First-principles data

ωB97M-V/SMD//B3LYP-D4 gives the aqueous cleavage of the Si-H bond of SiH2(GeH3)-H (a cluster model of SiGe) by OH⁻ with N(CH3)4⁺ (3 further explicit waters, etchant at 1 mol/L, its parts already together, associative path) (remark: this method missed its lab check) a gas-phase electronic contribution to ΔG‡ at 25 °C of -34.0 kJ/mol, a solvation part of ΔG$_{act}$ (continuum model, T = 25 °C) of 51.5 kJ/mol, a zero-point component ΔE$_{ZPE}$ of the Gibbs activation energy at 25 °C of 1.5 kJ/mol, a thermal enthalpy contribution to the Gibbs free energy of activation at 25 °C of -1.8 kJ/mol and a −TΔS contribution to ΔG‡ at 25 °C of 51.3 kJ/mol.
ωB97M-V/SMD//B3LYP-D4 predicts that the aqueous cleavage of the Si-O bond of Si(OSiH3)3-OSiH3 (a cluster model of SiO2) by HO2⁻ (keeping its O-O bond) (3 further explicit waters, etchant at 1 mol/L, associative path) (remark: this method missed its lab check) has a gas-phase electronic contribution to ΔG‡ at 25 °C of -111.4 kJ/mol, a solvation part of ΔG$_{act}$ (continuum model, T = 25 °C) of 88.2 kJ/mol, a zero-point component ΔE$_{ZPE}$ of the Gibbs activation energy at 25 °C of 13.8 kJ/mol, a thermal enthalpy contribution to the Gibbs free energy of activation at 25 °C of -5.3 kJ/mol and a −TΔS contribution to ΔG‡ at 25 °C of 71.3 kJ/mol.
ωB97M-V/SMD//B3LYP-D4 gives the breaking of the Si-N bond by F⁻(aq) in silicon nitride modeled as the cluster Si(OH)$_{3}$-NHSiH$_{3}$ (6 additional explicit water molecules, 1 M etchant, associative mechanism) (remark: this method missed its lab check; ωB97M-V's Si-N barriers are far below those from measured etch rates) a gas-phase electronic contribution to ΔG‡ at 25 °C of -66.5 kJ/mol, a solvation part of ΔG$_{act}$ (continuum model, T = 25 °C) of 50.0 kJ/mol, a zero-point component ΔE$_{ZPE}$ of the Gibbs activation energy at 25 °C of 4.8 kJ/mol, a thermal enthalpy contribution to the Gibbs free energy of activation at 25 °C of -4.1 kJ/mol and a −TΔS contribution to ΔG‡ at 25 °C of 63.7 kJ/mol.
ωB97M-V/SMD//B3LYP-D4 predicts that the aqueous cleavage of the Ge-O bond of Ge(GeH3)3-OGeH3 (a cluster model of germanium's native oxide) by H2O2 (keeping its O-O bond) (explicit solvation by 3 extra waters, 1 molar etchant, direct channel, not via an adduct) (remark: this method missed its lab check; rough, as its top isn't a saddle) has a gas-phase electronic contribution to ΔG‡ at 25 °C of 117.4 kJ/mol, a solvation part of ΔG$_{act}$ (continuum model, T = 25 °C) of -58.9 kJ/mol, a zero-point component ΔE$_{ZPE}$ of the Gibbs activation energy at 25 °C of -4.0 kJ/mol, a thermal enthalpy contribution to the Gibbs free energy of activation at 25 °C of 0.9 kJ/mol and a −TΔS contribution to ΔG‡ at 25 °C of 52.6 kJ/mol.
ωB97M-V/SMD//B3LYP-D4 predicts that HF$_{2}$⁻-mediated Ge–Si bond breaking with NH$_{4}$⁺ participation in the SiGe model compound GeH(SiH$_{3}$)(OH)-SiH$_{3}$ in water (with 3 extra waters treated explicitly, 1 mol L⁻¹ preassembled etchant, direct pathway involving no adduct) (remark: this method missed its lab check; ωB97M-V's barriers for Ge and SiGe are far above those from measured etch rates) has a gas-phase electronic contribution to ΔG‡ at 25 °C of 134.2 kJ/mol, a solvation part of ΔG$_{act}$ (continuum model, T = 25 °C) of -32.1 kJ/mol, a zero-point component ΔE$_{ZPE}$ of the Gibbs activation energy at 25 °C of -6.7 kJ/mol, a thermal enthalpy contribution to the Gibbs free energy of activation at 25 °C of 2.2 kJ/mol and a −TΔS contribution to ΔG‡ at 25 °C of 46.3 kJ/mol.
ωB97M-V/SMD//B3LYP-D4 predicts that the aqueous cleavage of the Si-Si bond of SiH(OH)2-SiH3 (a cluster model of silicon) by acid hydrolysis with H3O⁺ (3 further explicit waters, etchant at 1 mol/L, direct path with no adduct) (remark: this method missed its lab check; probably too high, as the hydronium must stay beside the bond) has a gas-phase electronic contribution to ΔG‡ at 25 °C of 244.9 kJ/mol, a solvation part of ΔG$_{act}$ (continuum model, T = 25 °C) of -167.7 kJ/mol, a zero-point component ΔE$_{ZPE}$ of the Gibbs activation energy at 25 °C of 7.8 kJ/mol, a thermal enthalpy contribution to the Gibbs free energy of activation at 25 °C of -5.2 kJ/mol and a −TΔS contribution to ΔG‡ at 25 °C of 61.0 kJ/mol.
ωB97M-V/SMD//B3LYP-D4 gives Ge–Si bond cleavage in Ge(SiH$_{3}$)$_{2}$(OH)-SiH$_{3}$ (a cluster model of SiGe) by HF together with H$_{3}$O⁺ in aqueous solution (with 3 extra waters treated explicitly, 1 mol L⁻¹ preassembled etchant, direct pathway involving no adduct) (remark: this method missed its lab check; ωB97M-V's barriers for Ge and SiGe are far above those from measured etch rates) a gas-phase electronic contribution to ΔG‡ at 25 °C of 100.4 kJ/mol, a solvation part of ΔG$_{act}$ (continuum model, T = 25 °C) of 10.9 kJ/mol, a zero-point component ΔE$_{ZPE}$ of the Gibbs activation energy at 25 °C of -1.3 kJ/mol, a thermal enthalpy contribution to the Gibbs free energy of activation at 25 °C of 2.4 kJ/mol and a −TΔS contribution to ΔG‡ at 25 °C of 50.6 kJ/mol.
ωB97M-V/SMD//B3LYP-D4 predicts that the attack of H$_{3}$PO$_{4}$(aq) that breaks the Si–N bond of SiF$_{3}$-NHSiH$_{3}$ (a cluster representing silicon nitride) (no added explicit water, 1 mol L⁻¹ etchant, associative reaction path) (remark: this method missed its lab check; ωB97M-V's Si-N barriers are far below those from measured etch rates) has a gas-phase electronic contribution to ΔG‡ at 25 °C of 32.2 kJ/mol, a solvation part of ΔG$_{act}$ (continuum model, T = 25 °C) of 17.0 kJ/mol, a zero-point component ΔE$_{ZPE}$ of the Gibbs activation energy at 25 °C of -9.7 kJ/mol, a thermal enthalpy contribution to the Gibbs free energy of activation at 25 °C of 2.3 kJ/mol and a −TΔS contribution to ΔG‡ at 25 °C of -5.9 kJ/mol.